When tetragonal ZrCo4Rh5 (space group P4/m) is calculated with r²SCAN, the D_calc is 10.28 g/cm^3, the E_compound − E_competing phases is 117 meV/atom, the cohesive energy Ec is 5.37 eV atom⁻¹ and the DOS(EF) is 0.75 per eV per atom. When Sb2B3N3TeI (space group R32) is calculated with r2SCAN+rVV10, the B0 is 51 GPa. In experiments on Nb2O5 (high-temperature form, P2/m), the formation enthalpy is -454 kcal/mol, or -2.812 eV/atom (298 K). When B-Nb2O5 (space group C2/c) is calculated with r²SCAN, the ΔHf is -2.89 eV atom⁻¹. We ran r2SCAN+U+rVV10 on tetragonal CuFeBr4 (space group P-42c) and found that its calculated direct band gap is 1.10 eV.